DFT results

ωB97M-V//ωB97X-D3(BJ) predicts that gaseous AlF3(OMe2) (name: (dimethyl ether)trifluoroaluminium) (remark: the ion is at best metastable) has an Al 3s character of the excess-electron orbital in the fragmented anion of 44 %, an Al 3p character of the excess-electron orbital in the fragmented anion of 33 %, a F 2p character of the excess-electron orbital in the fragmented anion of 13 %, a contribution from outside the free atoms' occupied shells to the added electron's orbital in the fragmented anion of 8 % and an RMS radius of the excess-electron orbital in the fragmented anion of 1.9 Å.